H_i in a-In-Ga-Zn-O (In:Ga:Zn = 3:1:2), structure 5, 168 atoms per cell by HISS + transition-state theory with r²SCAN prefactors (remark: a learned potential made the glass; the activation energy is too high, to judge by measurements) => lg(D0 / cm² s⁻¹), charge state +1, Arrhenius fit over 100–400 °C -1.6
the reaction RuF4* → RuF3* + F* on Al/Ru-terminated RuAl(110) by RPBE//rev-vdW-DF2 => barrier height from the adsorbed reactant to the transition state 0.46 eV
alpha-quartz GeO2 [P3121], Mg on Ge's site, charge +1, spin 3/2, about C2 symmetry, nucleus: Ge with 4 O at 1.72 to 1.82 Å, 1.82 Å from the atom with the most spin, mean of 2 alike by PBEsol on HSE06 geometries (remark: a lower, rearranged state exists; the ground state is unsure; the isotropic part lacks core polarization) => ⁷³Ge Fermi contact hyperfine interaction 5.14 MHz, ⁷³Ge dipolar hyperfine constant T (A∥ = a_iso + 2T) 0.12 MHz
an extra Ag atom in amorphous SiOₓ with x = 1.5, charge +1, Fermi level at mid-gap, mean over cells' lowest sites by r²SCAN+rVV10 on r²SCAN geometries (remark: not checked against measurements; the glass is a bond-switching model) => insertion energy relative to bulk Ag 2.36 eV, incorporation energy relative to an isolated Ag atom -0.81 eV